First-principles data

r²SCAN+rVV10 run on SrSi2O5 in P-1 (remark: with most of the surface rearranged) finished: elongation of the equilibrium shape = 1.13, flatness of the equilibrium shape = 1.03, share of the equilibrium shape on its main form of face = 22 %, mean surface energy of the equilibrium shape = 1.12 J/m², formation energy of a 5 nm particle = -3.054 eV per atom, sphericity of the equilibrium shape = 0.915
r²SCAN+rVV10 run on Cd11Zn4ZrTe16 in I-42m (remark: the magnetic order is undecided) finished: magnetic moment = 0.06 μB/atom
r2SCAN run on SrMg2O3 in Immm finished: formation energy = -2.90 eV/atom
r²SCAN+rVV10 run on SrIn2Se2S2 in Fddd finished: magnetic moment = 0.00 μB/atom
r²SCANh run on PbMg8Cd7O16 in P-1 finished: magnetic moment = 0.00 μB/atom
r²SCAN+rVV10 run on La3Ni4Ga7 in C2/m finished: magnetic moment = 0.00 μB/atom
the study of adsorption in HSE06 (starting from r²SCAN's structures) run on (31-1) Y2Hf2N3 surface in C2/m finished: adsorption energy of H by HSE06 = -1.103 eV
r2SCAN run on Al2CS in R-3m finished: computed least direct gap = 3.53 eV
r²SCAN, with faces that a learned potential relaxed and DFT didn't run on AgZn2BO4 in I-42m finished: formation energy of a 5 nm particle, from slabs that a learned potential relaxed and DFT didn't = -1.535 eV per atom
r²SCAN+U with independent particles and HSE06's gap, at 589 nm run on Ag2Zn2Mo3O12 in P1, gap: HSE06, wavelength: 589, thickness: 500 finished: refractive index at 589 nm, if that lies below the direct gap = 2.14, birefringence at 589 nm, if that lies below the direct gap = 0.039
r2SCAN run on (100) NaAsS2 surface in P21/c, another cut finished: surface energy = 0.63 J/m2
r2SCAN run on Y16Si12S in P1, no spin finished: density = 4.25 g/cm³, cohesive energy = 5.13 eV/atom, states at Fermi level = 0.046 per eV per atom
r2SCAN run on ordered CuIn0.5Al0.5Se2 in I-4 finished: volume = 23.0 Å³/atom
PBEsol run on SrRh3Sb2 in C2/m, (100) surface finished: surface energy = 1.14 J/m2
r2SCAN run on (310) In2AlN3 surface in Cmc21 finished: surface energy = 1.72 J/m2
r2SCAN run on (001) PuTa2Ru3 surface in P4/mmm finished: surface energy = 1.85 J/m2
r2SCAN run on (131) ScGe2 surface in Cmcm finished: work function = 4.06 eV
r2SCAN run on TbNiB4 in I4/mmm finished: density = 7.20 g/cm³, energy above competing phases = -33 meV/atom, states at Fermi level = 0.28 per eV per atom
r2SCAN run on Hf20Ag3AuSn12 in P-31m finished: density = 12.14 g/cm³, energy above competing phases = 21 meV/atom, cohesive energy = 5.37 eV/atom, states at Fermi level = 0.66 per eV per atom
r2SCAN run on NdIr2Si2 in P4/nmm (remark: 4f moments left out) finished: magnetic moment = 0.00 μB/atom
r2SCAN run on bixbyite La2O3 finished: computed band gap = 3.88 eV [experiment: La2O3 (C-form, Ia-3): optical gap 5.6 eV (film, onset of strong absorption, UV absorption edge)]
r2SCAN run on Ni2Pt3 in I4/mmm finished: magnetic moment = 0.60 μB/atom
r2SCAN run on Ti3BiTe in P4/nmm, (001) surface, slab: large finished: adsorption energy of COOH by r2SCAN = 1.11 eV, adsorption energy of HCOO by r2SCAN = -0.18 eV, adsorption energy of COOH less that of HCOO by r2SCAN = 1.281 eV
PBEsol run on TlCu4Se3 in P4/mmm finished: volume = 18.5 Å³/atom